First-principles data

* Ni5Al4Sn [P4/mmm]: r2SCAN electrical resistivity due to phonon scattering at 300 K in the direction of highest conductivity, calculated with r²SCAN 9.13 μΩ·cm, r2SCAN electrical resistivity anisotropy ratio (max/min) 1.56, Ziman resistivity ρe-ph at T = 77 K (r²SCAN) 1.66 μΩ·cm, r2SCAN phonon-limited TCR at 300 K 0.364 % per K, Drude momentum relaxation time at T = 300 K calculated with r²SCAN 12.4 fs, Drude plasma frequency calculated with r2SCAN 6.16 eV
* YPt2Be2C [I4/mmm]: r2SCAN electrical resistivity due to phonon scattering at 300 K in the direction of highest conductivity, calculated with r²SCAN 6.03 μΩ·cm, r2SCAN electrical resistivity anisotropy ratio (max/min) 6.7, Ziman resistivity ρe-ph at T = 77 K (r²SCAN) 1.38 μΩ·cm, r2SCAN phonon-limited TCR at 300 K 0.389 % per K, Drude momentum relaxation time at T = 300 K calculated with r²SCAN 22.3 fs, Drude plasma frequency calculated with r2SCAN 5.11 eV
* NaCo2P2 [I4/mmm]: r2SCAN electrical resistivity due to phonon scattering at 300 K in the direction of highest conductivity, calculated with r²SCAN 14.97 μΩ·cm, r2SCAN electrical resistivity anisotropy ratio (max/min) 5.94, Ziman resistivity ρe-ph at T = 77 K (r²SCAN) 2.50 μΩ·cm, r2SCAN phonon-limited TCR at 300 K 0.39 % per K, Drude transport lifetime τtr at T = 300 K 18.6 fs, Drude plasma frequency calculated with r2SCAN 3.57 eV
* TaNbRe2 [Fm-3m]: r2SCAN electrical resistivity due to phonon scattering at 300 K in the direction of highest conductivity, calculated with r²SCAN 4.60 μΩ·cm, r2SCAN electrical resistivity anisotropy ratio (max/min) 1, Ziman resistivity ρe-ph at T = 77 K (r²SCAN) 0.57 μΩ·cm, r2SCAN phonon-limited TCR at 300 K 0.374 % per K, Drude momentum relaxation time at T = 300 K calculated with r²SCAN 41.3 fs, Drude plasma frequency calculated with r2SCAN 5.08 eV
* Ni5InP [P4/mmm]: r2SCAN electrical resistivity due to phonon scattering at 300 K in the direction of highest conductivity, calculated with r²SCAN 8.70 μΩ·cm, r2SCAN electrical resistivity anisotropy ratio (max/min) 1.55, Ziman resistivity ρe-ph at T = 77 K (r²SCAN) 1.61 μΩ·cm, r2SCAN phonon-limited TCR at 300 K 0.373 % per K, Drude momentum relaxation time at T = 300 K calculated with r²SCAN 46.1 fs, Drude plasma frequency calculated with r2SCAN 3.05 eV
* TiB [Cmcm]: r2SCAN electrical resistivity due to phonon scattering at 300 K in the direction of highest conductivity, calculated with r²SCAN 8.86 μΩ·cm, r2SCAN electrical resistivity anisotropy ratio (max/min) 2.85, Ziman resistivity ρe-ph at T = 77 K (r²SCAN) 0.66 μΩ·cm, r2SCAN phonon-limited TCR at 300 K 0.47 % per K, Drude momentum relaxation time at T = 300 K calculated with r²SCAN 14.7 fs, Drude plasma frequency calculated with r2SCAN 4.72 eV
* full-Heusler LuNi2Sn: r2SCAN electrical resistivity due to phonon scattering at 300 K in the direction of highest conductivity, calculated with r²SCAN 46.18 μΩ·cm, r2SCAN electrical resistivity anisotropy ratio (max/min) 1, Ziman resistivity ρe-ph at T = 77 K (r²SCAN) 9.63 μΩ·cm, r2SCAN phonon-limited TCR at 300 K 0.344 % per K, Drude momentum relaxation time at T = 300 K calculated with r²SCAN 6.6 fs, Drude plasma frequency calculated with r2SCAN 4.00 eV
* NiZn3 [I4/mmm]: r2SCAN electrical resistivity due to phonon scattering at 300 K in the direction of highest conductivity, calculated with r²SCAN 7.66 μΩ·cm, r2SCAN electrical resistivity anisotropy ratio (max/min) 1.66, Ziman resistivity ρe-ph at T = 77 K (r²SCAN) 1.61 μΩ·cm, r2SCAN phonon-limited TCR at 300 K 0.35 % per K, Drude transport lifetime τtr at T = 300 K 13.6 fs, Drude plasma frequency calculated with r2SCAN 6.39 eV
* SrRu2P2 [I4/mmm]: r2SCAN electrical resistivity due to phonon scattering at 300 K in the direction of highest conductivity, calculated with r²SCAN 22.21 μΩ·cm, r2SCAN electrical resistivity anisotropy ratio (max/min) 1.13, Ziman resistivity ρe-ph at T = 77 K (r²SCAN) 3.45 μΩ·cm, r2SCAN phonon-limited TCR at 300 K 0.38 % per K, Drude momentum relaxation time at T = 300 K calculated with r²SCAN 14.7 fs, Drude plasma frequency calculated with r2SCAN 3.80 eV
* antiperovskite Lu3InN [Pm-3m]: r2SCAN electrical resistivity due to phonon scattering at 300 K in the direction of highest conductivity, calculated with r²SCAN 22.89 μΩ·cm
* L12 ScAl3 [Pm-3m]: r2SCAN electrical resistivity due to phonon scattering at 300 K in the direction of highest conductivity, calculated with r²SCAN 6.29 μΩ·cm, r2SCAN electrical resistivity anisotropy ratio (max/min) 1, electron-phonon resistivity at 77 K in the Ziman approximation 0.45 μΩ·cm, r2SCAN phonon-limited TCR at 300 K 0.41 % per K, Drude momentum relaxation time at T = 300 K calculated with r²SCAN 22.1 fs, Drude plasma frequency calculated with r2SCAN 5.93 eV
* Sr2GeC3H2 [R-3m]: r2SCAN electrical resistivity due to phonon scattering at 300 K in the direction of highest conductivity, calculated with r²SCAN 22.74 μΩ·cm, r2SCAN electrical resistivity anisotropy ratio (max/min) 7.06, Ziman resistivity ρe-ph at T = 77 K (r²SCAN) 4.59 μΩ·cm, phonon-limited (1/ρ)(dρ/dT) at T = 300 K 0.461 % per K, Drude momentum relaxation time at T = 300 K calculated with r²SCAN 21.9 fs, Drude plasma frequency calculated with r2SCAN 2.65 eV
* perovskite CaPdH3: r2SCAN electrical resistivity due to phonon scattering at 300 K in the direction of highest conductivity, calculated with r²SCAN 4.28 μΩ·cm, r2SCAN electrical resistivity anisotropy ratio (max/min) 1, Ziman resistivity ρe-ph at T = 77 K (r²SCAN) 0.17 μΩ·cm, phonon-limited (1/ρ)(dρ/dT) at T = 300 K 0.78 % per K, Drude momentum relaxation time at T = 300 K calculated with r²SCAN 34.4 fs, Drude plasma frequency calculated with r2SCAN 5.76 eV
* LiOs2Be7Si2 [P3m1]: r2SCAN electrical resistivity due to phonon scattering at 300 K in the direction of highest conductivity, calculated with r²SCAN 47.17 μΩ·cm, r2SCAN electrical resistivity anisotropy ratio (max/min) 1, Ziman resistivity ρe-ph at T = 77 K (r²SCAN) 3.81 μΩ·cm, r2SCAN phonon-limited TCR at 300 K 0.481 % per K, Drude momentum relaxation time at T = 300 K calculated with r²SCAN 10.2 fs, Drude plasma frequency calculated with r2SCAN 3.19 eV
* Th2Zr3B10 [P6/mmm]: r2SCAN electrical resistivity due to phonon scattering at 300 K in the direction of highest conductivity, calculated with r²SCAN 9.80 μΩ·cm, r2SCAN electrical resistivity anisotropy ratio (max/min) 1.35, Ziman resistivity ρe-ph at T = 77 K (r²SCAN) 0.92 μΩ·cm, r2SCAN phonon-limited TCR at 300 K 0.481 % per K, Drude transport lifetime τtr at T = 300 K 45.4 fs, Drude plasma frequency calculated with r2SCAN 3.17 eV
* LiNiRhGe [F-43m]: r2SCAN electrical resistivity due to phonon scattering at 300 K in the direction of highest conductivity, calculated with r²SCAN 8.41 μΩ·cm, r2SCAN electrical resistivity anisotropy ratio (max/min) 1, electron-phonon resistivity at 77 K in the Ziman approximation 1.23 μΩ·cm, r2SCAN phonon-limited TCR at 300 K 0.37 % per K, Drude momentum relaxation time at T = 300 K calculated with r²SCAN 20.1 fs, Drude plasma frequency calculated with r2SCAN 5.37 eV
* PbNbSe2 [P63/mmc]: r2SCAN electrical resistivity due to phonon scattering at 300 K in the direction of highest conductivity, calculated with r²SCAN 36.24 μΩ·cm
* TaBeB [P-6m2]: r2SCAN electrical resistivity due to phonon scattering at 300 K in the direction of highest conductivity, calculated with r²SCAN 13.49 μΩ·cm, r2SCAN electrical resistivity anisotropy ratio (max/min) 1.21, Ziman resistivity ρe-ph at T = 77 K (r²SCAN) 1.63 μΩ·cm, r2SCAN phonon-limited TCR at 300 K 0.468 % per K, Drude momentum relaxation time at T = 300 K calculated with r²SCAN 111.6 fs, Drude plasma frequency calculated with r2SCAN 1.70 eV
* B2 YRh: r2SCAN electrical resistivity due to phonon scattering at 300 K in the direction of highest conductivity, calculated with r²SCAN 5.92 μΩ·cm, r2SCAN electrical resistivity anisotropy ratio (max/min) 1, Ziman resistivity ρe-ph at T = 77 K (r²SCAN) 1.13 μΩ·cm, r2SCAN phonon-limited TCR at 300 K 0.35 % per K, Drude transport lifetime τtr at T = 300 K 39.2 fs, Drude plasma frequency calculated with r2SCAN 4.59 eV
* MoP2 [Cmc21]: r2SCAN electrical resistivity due to phonon scattering at 300 K in the direction of highest conductivity, calculated with r²SCAN 28.75 μΩ·cm
* SrRhHgH [P-6m2]: r2SCAN electrical resistivity due to phonon scattering at 300 K in the direction of highest conductivity, calculated with r²SCAN 9.47 μΩ·cm, r2SCAN electrical resistivity anisotropy ratio (max/min) 1.16, Ziman resistivity ρe-ph at T = 77 K (r²SCAN) 1.68 μΩ·cm, phonon-limited (1/ρ)(dρ/dT) at T = 300 K 0.44 % per K, Drude momentum relaxation time at T = 300 K calculated with r²SCAN 23.8 fs, Drude plasma frequency calculated with r2SCAN 4.55 eV
* Li2MgPt4Zn [P4/mmm]: r2SCAN electrical resistivity due to phonon scattering at 300 K in the direction of highest conductivity, calculated with r²SCAN 3.86 μΩ·cm, r2SCAN electrical resistivity anisotropy ratio (max/min) 1.08, Ziman resistivity ρe-ph at T = 77 K (r²SCAN) 0.78 μΩ·cm, r2SCAN phonon-limited TCR at 300 K 0.36 % per K, Drude transport lifetime τtr at T = 300 K 25.5 fs, Drude plasma frequency calculated with r2SCAN 6.96 eV
* ScCuSn [P63mc]: r2SCAN electrical resistivity due to phonon scattering at 300 K in the direction of highest conductivity, calculated with r²SCAN 16.58 μΩ·cm, r2SCAN electrical resistivity anisotropy ratio (max/min) 2.92, Ziman resistivity ρe-ph at T = 77 K (r²SCAN) 3.09 μΩ·cm, r2SCAN phonon-limited TCR at 300 K 0.366 % per K, Drude momentum relaxation time at T = 300 K calculated with r²SCAN 58.8 fs, Drude plasma frequency calculated with r2SCAN 1.98 eV
* Li2MgZn [F-43m]: r2SCAN electrical resistivity due to phonon scattering at 300 K in the direction of highest conductivity, calculated with r²SCAN 8.80 μΩ·cm, r2SCAN electrical resistivity anisotropy ratio (max/min) 1, electron-phonon resistivity at 77 K in the Ziman approximation 1.33 μΩ·cm, r2SCAN phonon-limited TCR at 300 K 0.37 % per K, Drude momentum relaxation time at T = 300 K calculated with r²SCAN 10.4 fs, Drude plasma frequency calculated with r2SCAN 7.30 eV